Computed values

[TASK on r2SCAN+rVV10 geometries] zero-bias junction of w-Al0.67Sc0.33N(0001) with Ti-terminated TiN(111) on both sides, 8 cation planes thick, ordered alloy with zigzag chains of the rarer cation, rock-salt TiN strained to fit the film, single domain, with 1/3 N added for each outermost cation at its top interface, at the bottom electrode (remark: the same calculation in r2SCAN+rVV10 missed its lab check; the electrode is strained by up to 5.6%; an interface reacted; carriers spilled into the film in r2SCAN+rVV10, so barriers and fields reflect a pinned band edge, not the interface; includes any change in the interface's bonding): change in the electron barrier on polarization switching (pointing away from the electrode minus toward it) = -1.22 eV